{"compound": "ZrSnTe3", "space_group": "Pnma", "method": "r²SCAN+rVV10", "elastic constant (C44) [GPa]": 11.2, "elastic constant (C55) [GPa]": 12.7, "elastic constant (C66) [GPa]": 24.2}
{"compound": "Bi2VSe4", "space_group": "C2/m", "method": "r²SCAN+rVV10", "net magnetic moment [μB per atom]": 0.4}
{"compound": "Ga4 Ni6 Y1", "space_group": "P-6m2, hexagonal", "method": "r²SCAN", "unscreened plasma energy of free electrons [eV]": 3.57, "least unscreened plasma energy over polarisations [eV]": 3.47, "lowest plasmon [eV]": 16.06, "plasmonic quality −ε1/ε2 at 633 nm": 0.39, "sunlight absorbed by an opaque piece [%]": 40, "daylight through a 10 nm film [%]": 31}
{"compound": "C6H12CaO12Zn", "space_group": "C2/c, monoclinic", "method": "r²SCAN + SOC", "r2SCAN gap with the coupling [eV]": 4.67}
{"compound": "Hf1 O6 Pt2", "space_group": "P-31m, trigonal", "method": "r²SCAN", "nearest neighbours (Pt–O) [Å]": 2.01, "nearest neighbours (Hf–O) [Å]": 2.10}
{"compound": "C14H30CoN2O16", "space_group": "P-1, triclinic", "method": "HSE06", "calculated band gap [eV]": 4.0}
{"compound": "Ca1 Te5 Y4", "space_group": "I4/m, tetragonal", "method": "r²SCAN+rVV10", "elastic constant (C16) [GPa]": 26.9}
{"compound": "Sc11Ga4Al9", "space_group": "Cmmm", "method": "r²SCAN", "field gradient Vzz (Ga) [×10²¹ V/m²]": 1.28, "field gradient's asymmetry (Ga)": 0.93, "quadrupole coupling size (Ga) [MHz]": 5.29, "highest NQR line (Ga) [MHz]": 3.00}
{"compound": "As4 Hf1 Ni3 Pd1 Ti1 Zr1", "space_group": "Pm, monoclinic", "method": "r²SCAN", "quadrupole coupling size (Zr) [MHz]": 14.5, "highest NQR line (Zr) [MHz]": 4.28, "field gradient Vzz (Ti) [×10²¹ V/m²]": -2.09, "field gradient's asymmetry (Ti)": 0.73, "quadrupole coupling size (Ti) [MHz]": 12.5, "highest NQR line (Ti) [MHz]": 2.52}
{"compound": "Fe2 H3 K1 Mo2 O10", "space_group": "C2/m, monoclinic", "method": "r²SCAN+U", "mean spins with what they induce (Fe) [μB]": 4}
{"compound": "B1 Ga1 Pt6 Y2", "space_group": "R-3m, rhombohedral", "method": "r²SCAN", "wavelength (dip in reflectance) [nm]": 690, "reflectance (dip in reflectance) [%]": 51}
{"compound": "ordered SnTa0.5Nb0.5S2", "space_group": "P-6m2, hexagonal", "method": "r²SCAN", "resistivity times mean free path along worst axis [×10⁻¹⁶ Ω m²]": 117}
{"compound": "Al1 C2 Cr4 Zn1", "space_group": "P-6m2, hexagonal", "method": "r²SCAN", "plasma frequency [eV]": 2.87, "rms Fermi velocity [×10⁵ m/s]": 2.71, "resistivity times mean free path [×10⁻¹⁶ Ω m²]": 16.9, "lowest plasma frequency [eV]": 1.07, "highest plasma frequency [eV]": 3.44, "resistivity times mean free path along best axis [×10⁻¹⁶ Ω m²]": 12.0}
{"compound": "CdP2 (cadmium diphosphide)", "space_group": "I4_122, tetragonal", "method": "r²SCAN + SOC", "valence spin splitting [meV]": 11, "conduction spin splitting [meV]": 0.00}
{"compound": "Mn5Sn(PO4)6", "space_group": "P1", "method": "r²SCAN+U", "electron mass (at 22° from [11−1]) [m_e]": 3.7, "electron mass (at 21° from the normal to the ac plane) [m_e]": 4.9, "electron mass (at 16° from c) [m_e]": 7.9}
{"compound": "H4 Mg1 Rb2", "space_group": "Pnma, orthorhombic", "method": "r²SCAN", "electron mass (along a) [m_e]": 0.57, "electron mass (along b) [m_e]": 0.81, "electron mass (along c) [m_e]": 1.4}
{"compound": "Ag1 Ni5 Te8", "space_group": "F-43m, cubic", "method": "r²SCAN", "calculated band gap [eV]": 0.0}
{"compound": "Ag1 Br2", "space_group": "C2/m, monoclinic", "method": "r²SCAN+rVV10", "interband ε2 (0.5 eV)": 0.01, "interband ε2 (0.75 eV)": 0.50, "interband ε2 (1 eV)": 2.3, "interband ε2 (1.25 eV)": 5.3, "interband ε2 (1.5 eV)": 8.1, "interband ε2 (2 eV)": 3.8}
{"compound": "C12H17NO4S", "space_group": "P2_1, monoclinic", "method": "r²SCAN+rVV10", "quadrupole coupling size (S) [MHz]": 38.8, "highest NQR line (S) [MHz]": 21.1}
{"compound": "Cs1 F4 K1 Mn1", "space_group": "I4mm, tetragonal", "method": "r²SCAN+U", "distance to the next valence band of its spin [eV]": 0.31}
{"compound": "Mg2 P3 Sr2", "space_group": "C2/m, monoclinic", "method": "r²SCAN", "mean Bader charge (Sr) [e]": 1.44, "mean Bader charge (Mg) [e]": 1.60, "mean Bader charge (P) [e]": -2.02}
{"compound": "Rh1 Sm1 Sn1", "space_group": "P-62m, hexagonal", "method": "r²SCAN", "unscreened plasma energy of free electrons [eV]": 3.31, "least unscreened plasma energy over polarisations [eV]": 2.73, "lowest plasmon [eV]": 14.54, "sunlight absorbed by an opaque piece [%]": 49, "daylight through a 10 nm film [%]": 21, "width of hyperbolic range [eV]": 0.00}
{"compound": "Ca2 Ir1 Rh3 Si4", "space_group": "P-4m2, tetragonal", "method": "r²SCAN", "interband ε2 (3 eV)": 9.4, "interband ε2 (5 eV)": 5.5}
{"compound": "B1 Ir2 Ni1 Y1", "space_group": "P4/mmm, tetragonal", "method": "r²SCAN", "absorption of a small sphere in water (400 to 700 nm) [μm²/μm³]": 13, "absorption of a small sphere in water (700 to 1350 nm) [μm²/μm³]": 3.8}
{"compound": "In4 S7 Sn1", "space_group": "Pc, monoclinic", "method": "r²SCAN + SOC", "valence spin splitting [meV]": 0.00, "conduction spin splitting [meV]": 0.00}
{"compound": "Cs3 Mo6 O38 P10", "space_group": "P-1, triclinic", "method": "r²SCAN+U", "mean Bader basin volume (Cs) [Å³]": 36.7, "mean Bader basin volume (Mo) [Å³]": 11.0, "mean Bader basin volume (P) [Å³]": 2.8, "mean Bader basin volume (O) [Å³]": 16.1}
{"compound": "SnF4 (tin(IV) fluoride)", "space_group": "Ccce, orthorhombic", "method": "r²SCAN+rVV10 shifted to the HSE06 gap", "refractive index at long wavelengths": 1.57, "electronic permittivity": 2.46, "refractive index at 589 nm": 1.58, "birefringence at long wavelengths": 0.066, "birefringence at 589 nm": 0.070, "Abbe number": 59}
{"compound": "Al2 O9 P2 Rb2", "space_group": "P-1, triclinic", "method": "r²SCAN", "volume [Å³ per atom]": 15}
{"compound": "Cd1 Cu2 S2 Se2 Si1", "space_group": "Fmm2, orthorhombic", "method": "r²SCAN", "electron density of states mass [m_e]": 0.18, "effective density of conduction states at 300 K [per cm³]": 1.9e+18, "distance to the next conduction band [eV]": 0.97, "hole mass [m_e]": 0.97, "hole density of states mass [m_e]": 1.7, "effective density of valence states at 300 K [per cm³]": 5.4e+19}
{"compound": "TlCaBr3 (thallium calcium bromide)", "space_group": "Cmcm, orthorhombic", "method": "HSE06", "calculated least direct gap [eV]": 4.69, "calculated band gap with spin-orbit coupling [eV]": 4.28, "calculated least direct gap with spin-orbit coupling [eV]": 4.43}
{"compound": "Ba4 In1 O12 Pu3", "space_group": "P-1, triclinic", "method": "r²SCAN+U", "other spins edge below the valence band top [eV]": 0.06, "other spins edge above the conduction band bottom [eV]": 0.43}
{"compound": "Ba2 O6 Sn1 Ta1", "space_group": "I4/m, tetragonal", "method": "r²SCAN", "reflectance (450 nm) [%]": 13, "reflectance (550 nm) [%]": 9, "reflectance (633 nm) [%]": 6, "reflectance (650 nm) [%]": 6}